Simulation summary

Crystal & Case & Theory & Remark & Fermi-referenced W 4f7/2 XPS binding energy calibrated to a single measured peak [eV] & W 4f7/2 binding energy shift relative to the substrate peak [eV] \\
\hline
clean (110) surface of tungsten & surface W atom (bonded to 10 W, and to Cl of the adsorbate; 0.1 Å above the adsorbate-free surface's top heavy atom) beside intact adsorbed SiMe3Cl, coverage 0.88 per nm² & PBEsol ΔSCF on r2SCAN+rVV10 geometries & its lab check passed, but had no case like this; at best metastable, as a reacted form is lower & 31.30 & -0.09 \\